DFT results

[r2SCAN] amorphous InGaZnO4 with a low mass density of 4.75 g cm⁻³, O atom (neighbours In at 2.05 Å (which has 3 O), In at 2.06 Å (5 O), In at 2.09 Å (4 O); 4.13 Å from the defect) at an O vacancy (charge +1; the missing O was bonded to 2 In and 1 Zn; nearest metals In at 2.1 Å, Zn at 2.4 Å, Zn at 2.8 Å, Zn at 3.7 Å and Ga at 4.0 Å) (remark: a learned potential made the glass; this form is never the stable one in HSE06): s-projected atomic spin population (PAW sphere) = 0.006 electrons, p spin population ρ_p inside the atom's PAW sphere = 0.058 electrons